formula & space group & case & method & remark & result \\
\hline
AgCl & R3m & (11-20) surface, 6.3 Å film & rev-vdW-DF2 & doubtful: it includes the strain energy of another functional's geometry & surface energy 0.18 J/m2 \\
SrRuFeO6 & P312 & Os substituting for Fe, 1 in 6 & r²SCAN & - & largest on-site spin moment 2.439 μB \\
tetragonal HfNbPd & P4/nmm, no. 129 & (100) face, 5.1 Å thick film & DFT-LDA & - & DOS near E$_F$ (about ±0.2 eV) 1.044 states/eV per atom \\
CuH & P63mc & (11-20) surface, 7.1 Å film & rSCAN & - & E$_{vac}$ − E$_{VBM}$ 4.67 eV \\
orthorhombic Au$_2$In$_2$Bi & Cmc2$_1$, no. 36 & (100) face, 6.4 Å thick film & HISS & doubtful & DOS near E$_F$ (about ±0.2 eV) 0.236 states/eV per atom \\
cubic MgHfPtPd & F$\bar{4}$3m, no. 216 & - & r2SCAN+SOC & - & DOS near E$_F$ (about ±0.2 eV) 0.490 states/eV per atom; ⟨v$_F$⟩ 6.291 10⁵ m/s \\
monoclinic PdFe$_6$ & C2/m, no. 12 & - & r²SCAN & doubtful: it includes the strain energy of another functional's geometry & heat of formation -0.02 eV per atom \\
monoclinic CdZn$_2$Se$_2$Te & Cm, no. 8 & - & WC & - & theoretical maximum bandgap in the neighbourhood of the Fermi energy 0.848 eV; theoretical energy gap between occupied and unoccupied states 0.848 eV \\